1. PtSi(011)/GeS(100): r2SCAN+rVV10 shortest distance across 2.31 Å, interface dipole 0.91 eV
2. P213 RhSi(111) on P-3m1 SrMg2As2(0001): r2SCAN+rVV10 shortest distance across 2.55 Å, interface dipole 1.39 eV
3. Bi$_{2}$Ir$_{2}$O$_{7}$(110)/ZnTe(110): r2SCAN+rVV10 shortest distance across 1.88 Å, interface dipole 0.52 eV
4. P6/mmm TaB2(10-11) on R-3 Zn2SiO4(21-31): r2SCAN+rVV10 shortest distance across 2.06 Å, interface dipole -0.54 eV
5. V$_{2}$AlC(10-10)/SrSe(100): r2SCAN+rVV10 shortest distance across 2.55 Å, interface dipole 1.55 eV
6. Cmcm SrSn(001) on Fm-3m Na2Se(110): r2SCAN+rVV10 shortest distance across 2.90 Å, interface dipole 0.77 eV
7. PtAl(110)/AlGaAs$_{2}$(100) [zincblende (110)]: r2SCAN+rVV10 shortest distance across 2.42 Å, interface dipole 0.22 eV
8. CuS$_{2}$(100)/monoclinic Al$_{2}$O$_{3}$(100): r2SCAN+rVV10 shortest distance across 2.76 Å, interface dipole -0.39 eV
9. MoSi$_{2}$(110)/BaCu$_{2}$S$_{2}$(001): r2SCAN+rVV10 shortest distance across 2.22 Å, interface dipole -0.69 eV
10. cubic LaPt2(111)/hexagonal BaNiO3(10-10): r2SCAN+rVV10 shortest distance across 2.20 Å, interface dipole 0.58 eV
11. TaB$_{2}$(0001)/Nd$_{2}$O$_{2}$Se(0001): r2SCAN+rVV10 shortest distance across 2.00 Å, interface dipole 2.00 eV
12. P-6m2 WN(0001) on I41/amd CaCrO4(100): r2SCAN+rVV10 shortest distance across 1.92 Å, interface dipole -0.33 eV